Simulation summary

Q: What does r2SCAN+rVV10 give for Ce-doped polar orthorhombic ZrO2 (Pca2₁) with Ce on 25% of cation sites (stress-free, one quasi-random Zr24Ce8O64 cell) (remark: the polar phase is strongly distorted)?
A: The V per cation is 35.81 Å^3 and the mean displacement of the anions along the polar axis from the cubic fluorite positions is 0.209 Å.